Computed values

When the W interstitial (Wᵢ) in cubic yttrium oxide (with the pure elements as reservoirs) is calculated with HSE06 hybrid DFT (remark: a lower state may be missing; a hybrid suits this metal reservoir poorly; not checked against measurements), the formation energy in the +1 charge state with the Fermi level at the valence band maximum is 2.49 eV and the formation energy in the 0 charge state with the Fermi level at the valence band maximum is 6.82 eV.
When Al on In's site in zinc-blende InP in F-43m (in the growth that favours it most, with chemical potentials relative to the elements of -0.76 eV for Al and 0 eV for In) is calculated with r2SCAN+rVV10 with HSE06 band edges (remark: not checked against measurements), the formation energy in the 0 charge state with the Fermi level at the valence band maximum is 0.10 eV and the energy of defect formation with the Fermi level at the gap centre is 0.10 eV.
When Ge replacing Sb (Ge_{Sb}) in aluminum antimonide (in the growth that favours it most, with chemical potentials relative to the elements of 0 eV for Ge and -0.48 eV for Sb) is calculated with r2SCAN+rVV10 with HSE06 band edges (remark: not checked against measurements), the formation energy in the -1 charge state with the Fermi level at the valence band maximum is 0.97 eV and the energy of defect formation with the Fermi level at the gap centre is 0.09 eV.
We ran r2SCAN with HSE06 band edges + a hydrogenic model with r2SCAN's band mass on O replacing N (O_{N}) in tantalum(V) nitride in No. 63 (on the 8f site with 3 Ta neighbours at a mean 2.01 Å, with chemical potentials relative to the elements of -3.82 eV for O and -1.02 eV for N) (remark: not checked against measurements) and found that its formation energy in the 0 charge state with the Fermi level at the valence band maximum is 0.42 eV.
When the B interstitial (Bᵢ) in tetragonal barium titanate in No. 99 (in the growth that favours it most, with chemical potentials relative to the elements of -0.6 eV for B) is calculated with r2SCAN with HSE06 band edges (remark: the perfect host is probably unstable at 0 K; a lower state may be missing; not checked against measurements), the formation energy in the +3 charge state with the Fermi level at the valence band maximum is -6.67 eV and the energy of defect formation with the Fermi level at the gap centre is -1.71 eV.
We ran r2SCAN with HSE06 band edges on Cl replacing O (Cl_{O}) in tetragonal lead titanate (on the 1b site with 1 Ti neighbours at a mean 1.76 Å, with chemical potentials relative to the elements of 0 eV for Cl and 0 eV for O) (remark: not checked against measurements) and found that its formation energy in the +1 charge state with the Fermi level at the valence band maximum is 0.30 eV and its energy of defect formation with the Fermi level at the gap centre is 1.83 eV.
When Li replacing Si (Li_{Si}) in 3C-silicon carbide in No. 216 (with the pure elements as reservoirs) is calculated with HSE06 hybrid DFT (remark: not checked against measurements), the formation energy in the -3 charge state with the Fermi level at the valence band maximum is 11.11 eV.
When Sb replacing Hf (Sb_{Hf}) in zircon-type hafnium silicate (in the growth that favours it most, with chemical potentials relative to the elements of -2.29 eV for Sb and -9.45 eV for Hf) is calculated with r2SCAN with HSE06 band edges (remark: not checked against measurements), the formation energy in the +1 charge state with the Fermi level at the valence band maximum is -1.16 eV, the formation energy in the -1 charge state with the Fermi level at the valence band maximum is 5.24 eV and the energy of defect formation with the Fermi level at the gap centre is 1.62 eV.
When Ti replacing Cd (Ti_{Cd}) in wurtzite cadmium selenide (in the growth that favours it most, with chemical potentials relative to the elements of -1.28 eV for Ti and 0 eV for Cd) is calculated with r2SCAN+rVV10 with HSE06 band edges (remark: not checked against measurements), the formation energy in the +2 charge state with the Fermi level at the valence band maximum is -1.17 eV, the formation energy in the +1 charge state with the Fermi level at the valence band maximum is -0.38 eV, the formation energy in the 0 charge state with the Fermi level at the valence band maximum is 1.13 eV and the energy of defect formation with the Fermi level at the gap centre is 0.42 eV.
We ran HSE06 hybrid DFT on N replacing O (N_{O}) in ordered Hf₀.₅Zr₀.₅O₂ in No. 65 (on the 4g site with 1 Hf + 2 Zr neighbours at a mean 2.10 Å, with the pure elements as reservoirs) (remark: an unsure finite-size correction; not checked against measurements) and found that its formation energy in the +5 charge state with the Fermi level at the valence band maximum is -2.60 eV.
When interstitial P in Si2ON2 in Cmc21 (in the growth that favours it most, with chemical potentials relative to the elements of 0 eV for P) is calculated with r2SCAN with HSE06 band edges (remark: a lower state may be missing; not checked against measurements), the formation energy in the +1 charge state with the Fermi level at the valence band maximum is 2.38 eV, the formation energy in the 0 charge state with the Fermi level at the valence band maximum is 4.89 eV, the formation energy in the -1 charge state with the Fermi level at the valence band maximum is 8.37 eV, the formation energy in the -2 charge state with the Fermi level at the valence band maximum is 14.16 eV and the energy of defect formation with the Fermi level at the gap centre is 4.89 eV.
When Sn replacing Al (Sn_{Al}) in YAG (YAG) (on the 16a site with 6 O neighbours at a mean 1.92 Å, with chemical potentials relative to the elements of 0 eV for Sn and 0 eV for Al) is calculated with r2SCAN with HSE06 band edges (remark: not checked against measurements), the formation energy in the +1 charge state with the Fermi level at the valence band maximum is 0.94 eV, the formation energy in the -1 charge state with the Fermi level at the valence band maximum is 11.86 eV and the energy of defect formation with the Fermi level at the gap centre is 4.07 eV.
When B replacing N (B_{N}) in ordered Sc₀.₁₂₅Al₀.₈₇₅N in No. 8 (an ordered alloy, on the 2a site with 4 Al neighbours at a mean 1.94 Å, in the growth that favours it most, with chemical potentials relative to the elements of -0.7 eV for B and -3.05 eV for N) is calculated with r2SCAN with HSE06 band edges (remark: the host itself is unstable; the chemical potentials are unsure; not checked against measurements), the formation energy in the +2 charge state with the Fermi level at the valence band maximum is 0.58 eV, the formation energy in the +1 charge state with the Fermi level at the valence band maximum is 2.17 eV, the formation energy in the 0 charge state with the Fermi level at the valence band maximum is 4.24 eV, the formation energy in the -1 charge state with the Fermi level at the valence band maximum is 7.02 eV, the formation energy in the -2 charge state with the Fermi level at the valence band maximum is 10.52 eV and the energy of defect formation with the Fermi level at the gap centre is 4.24 eV.
We ran r2SCAN+rVV10 with HSE06 band edges on the Na interstitial (Naᵢ) in gallium antimonide (in the growth that favours it most, with chemical potentials relative to the elements of -0.78 eV for Na) (remark: an unsure finite-size correction; a lower state may be missing; not checked against measurements) and found that its formation energy in the +1 charge state with the Fermi level at the valence band maximum is 0.38 eV and its energy of defect formation with the Fermi level at the gap centre is 0.82 eV.
We ran r2SCAN with HSE06 band edges on Mo replacing Al (Mo_{Al}) in zinc-blende aluminum phosphide (in the growth that favours it most, with chemical potentials relative to the elements of -1.16 eV for Mo and -1.24 eV for Al) (remark: not checked against measurements) and found that its formation energy in the +2 charge state with the Fermi level at the valence band maximum is 1.54 eV, its formation energy in the +1 charge state with the Fermi level at the valence band maximum is 1.44 eV, its formation energy in the 0 charge state with the Fermi level at the valence band maximum is 3.06 eV, its formation energy in the -1 charge state with the Fermi level at the valence band maximum is 5.24 eV, its formation energy in the -2 charge state with the Fermi level at the valence band maximum is 8.24 eV and its energy of defect formation with the Fermi level at the gap centre is 2.58 eV.
We ran r2SCAN+rVV10 with HSE06 band edges on the Ni interstitial (Niᵢ) in 2H-tungsten diselenide in No. 194 (in the growth that favours it most, with chemical potentials relative to the elements of 0 eV for Ni) (remark: a lower state may be missing; the defect may not keep this charge in a larger cell; not checked against measurements) and found that its formation energy in the +2 charge state with the Fermi level at the valence band maximum is 1.44 eV.
When the Mo interstitial (Moᵢ) in bixbyite indium oxide (in the growth that favours it most, with chemical potentials relative to the elements of -0.19 eV for Mo) is calculated with r2SCAN with HSE06 band edges (remark: a lower state may be missing; an unsure finite-size correction; not checked against measurements), the formation energy in the +5 charge state with the Fermi level at the valence band maximum is -6.73 eV, the formation energy in the +4 charge state with the Fermi level at the valence band maximum is -5.66 eV and the formation energy in the +3 charge state with the Fermi level at the valence band maximum is -4.23 eV.
We ran r2SCAN+rVV10 with HSE06 band edges on the Cr interstitial (Crᵢ) in zinc telluride (in the growth that favours it most, with chemical potentials relative to the elements of 0 eV for Cr) (remark: a lower state may be missing; not checked against measurements) and found that its formation energy in the +2 charge state with the Fermi level at the valence band maximum is 0.40 eV, its formation energy in the +1 charge state with the Fermi level at the valence band maximum is 0.62 eV, its formation energy in the -1 charge state with the Fermi level at the valence band maximum is 5.26 eV, its formation energy in the -2 charge state with the Fermi level at the valence band maximum is 7.50 eV and its energy of defect formation with the Fermi level at the gap centre is 1.79 eV.
When Pb replacing Bi (Pb_{Bi}) in ferroelectric strontium bismuth tantalate (in the growth that favours it most, with chemical potentials relative to the elements of -1.39 eV for Pb and -1.67 eV for Bi) is calculated with r2SCAN with HSE06 band edges (remark: not checked against measurements), the formation energy in the -1 charge state with the Fermi level at the valence band maximum is 2.18 eV and the energy of defect formation with the Fermi level at the gap centre is 0.29 eV.
When Ge on Al's site in α-AlF3 in R-3c (in the growth that favours it most, with chemical potentials relative to the elements of -0.94 eV for Ge and -6.7 eV for Al) is calculated with r2SCAN with HSE06 band edges (remark: not checked against measurements), the formation energy in the +1 charge state with the Fermi level at the valence band maximum is -4.85 eV, the formation energy in the 0 charge state with the Fermi level at the valence band maximum is 1.74 eV, the formation energy in the -1 charge state with the Fermi level at the valence band maximum is 8.26 eV and the energy of defect formation with the Fermi level at the gap centre is 0.40 eV.
When the Cr interstitial (Crᵢ) in boron carbide in No. 8 (with the pure elements as reservoirs) is calculated with HSE06 hybrid DFT (remark: a lower state may be missing; a hybrid suits this metal reservoir poorly; not checked against measurements), the formation energy in the -1 charge state with the Fermi level at the valence band maximum is 7.94 eV and the formation energy in the -2 charge state with the Fermi level at the valence band maximum is 11.22 eV.
We ran r2SCAN+rVV10 with HSE06 band edges on the Pd interstitial (Pdᵢ) in indium arsenide (in the growth that favours it most, with chemical potentials relative to the elements of -0.66 eV for Pd) (remark: a lower state may be missing; not checked against measurements) and found that its formation energy in the 0 charge state with the Fermi level at the valence band maximum is 1.49 eV and its energy of defect formation with the Fermi level at the gap centre is 1.49 eV.
We ran r2SCAN+rVV10 with HSE06 band edges on Mn replacing Ge (Mn_{Ge}) in rhombohedral germanium telluride (in the growth that favours it most, with chemical potentials relative to the elements of -1.23 eV for Mn and 0 eV for Ge) (remark: the defect may not keep this charge in a larger cell; not checked against measurements) and found that its formation energy in the -1 charge state with the Fermi level at the valence band maximum is 1.36 eV and its formation energy in the -3 charge state with the Fermi level at the valence band maximum is 3.05 eV.
We ran r2SCAN with HSE06 band edges on vanadium replacing Si in ordered Ge₀.₂₅Si₀.₇₅ in No. 115 (an ordered alloy, on the 2g site with 2 Si + 2 Ge neighbours at a mean 2.38 Å, in the growth that favours it most, with chemical potentials relative to the elements of -1.39 eV for V and 0 eV for Si) (remark: not checked against measurements) and found that its formation energy in the +1 charge state with the Fermi level at the valence band maximum is 4.20 eV, its formation energy in the 0 charge state with the Fermi level at the valence band maximum is 3.81 eV, its formation energy in the -1 charge state with the Fermi level at the valence band maximum is 4.03 eV and its energy of defect formation with the Fermi level at the gap centre is 3.57 eV.
We ran r2SCAN with HSE06 band edges on Ge replacing Zn (Ge_{Zn}) in indium gallium zinc oxide in No. 160 (in the growth that favours it most, with chemical potentials relative to the elements of 0 eV for Ge and -0.42 eV for Zn) (remark: not checked against measurements) and found that its formation energy in the +2 charge state with the Fermi level at the valence band maximum is -5.39 eV and its energy of defect formation with the Fermi level at the gap centre is -2.36 eV.
When the Si interstitial (Siᵢ) in 3R-molybdenum disulfide (in the growth that favours it most, with chemical potentials relative to the elements of -0.26 eV for Si) is calculated with r2SCAN+rVV10 with HSE06 band edges (remark: a lower state may be missing; an unsure finite-size correction; not checked against measurements), the formation energy in the +3 charge state with the Fermi level at the valence band maximum is 2.59 eV.
When the Mn interstitial (Mnᵢ) in gallium nitride (in the growth that favours it most, with chemical potentials relative to the elements of -0.39 eV for Mn) is calculated with r2SCAN with HSE06 band edges (remark: a lower state may be missing; an unsure finite-size correction; not checked against measurements), the formation energy in the +3 charge state with the Fermi level at the valence band maximum is 0.86 eV.
When W replacing Al (W_{Al}) in Al₇BN₈ in No. 8 (an ordered alloy, on the 4b site with 4 N neighbours at a mean 1.90 Å, in the growth that favours it most, with chemical potentials relative to the elements of 0 eV for W and -2.23 eV for Al) is calculated with r2SCAN with HSE06 band edges (remark: the host itself is unstable; the chemical potentials are unsure; not checked against measurements), the formation energy in the +2 charge state with the Fermi level at the valence band maximum is -2.67 eV, the formation energy in the +1 charge state with the Fermi level at the valence band maximum is 0.03 eV, the formation energy in the 0 charge state with the Fermi level at the valence band maximum is 3.56 eV, the formation energy in the -1 charge state with the Fermi level at the valence band maximum is 7.46 eV, the formation energy in the -2 charge state with the Fermi level at the valence band maximum is 12.14 eV and the energy of defect formation with the Fermi level at the gap centre is 2.42 eV.
We ran r2SCAN with HSE06 band edges on Cl replacing N (Cl_{N}) in zinc-blende boron nitride (in the growth that favours it most, with chemical potentials relative to the elements of -1.49 eV for Cl and -2.63 eV for N) (remark: not converged with the cell's size; an unsure finite-size correction; not checked against measurements) and found that its formation energy in the +2 charge state with the Fermi level at the valence band maximum is 2.19 eV and its energy of defect formation with the Fermi level at the gap centre is 7.98 eV.
We ran r2SCAN with HSE06 band edges on B replacing O (B_{O}) in ferroelectric orthorhombic zirconia (on the 4a site with 4 Zr + 3 O neighbours at a mean 2.35 Å, in the growth that favours it most, with chemical potentials relative to the elements of -1.37 eV for B and -5.37 eV for O) (remark: not checked against measurements) and found that its formation energy in the +3 charge state with the Fermi level at the valence band maximum is -6.67 eV, its formation energy in the +2 charge state with the Fermi level at the valence band maximum is -2.77 eV, its formation energy in the +1 charge state with the Fermi level at the valence band maximum is 0.91 eV, its formation energy in the -1 charge state with the Fermi level at the valence band maximum is 9.40 eV, its formation energy in the -2 charge state with the Fermi level at the valence band maximum is 13.57 eV and its formation energy in the -3 charge state with the Fermi level at the valence band maximum is 17.67 eV.
We ran r2SCAN with HSE06 band edges on Fe replacing B (Fe_{B}) in zinc-blende boron arsenide (in the growth that favours it most, with chemical potentials relative to the elements of -0.39 eV for Fe and -0.24 eV for B) (remark: not checked against measurements) and found that its formation energy in the +1 charge state with the Fermi level at the valence band maximum is 2.37 eV, its formation energy in the 0 charge state with the Fermi level at the valence band maximum is 2.88 eV, its formation energy in the -1 charge state with the Fermi level at the valence band maximum is 3.98 eV, its formation energy in the -2 charge state with the Fermi level at the valence band maximum is 6.13 eV and its energy of defect formation with the Fermi level at the gap centre is 2.88 eV.
When As on Be's site in wurtzite BeO in P63mc (with the pure elements as reservoirs) is calculated with HSE06 hybrid DFT (remark: an unsure finite-size correction; not checked against measurements), the formation energy in the -5 charge state with the Fermi level at the valence band maximum is 48.10 eV.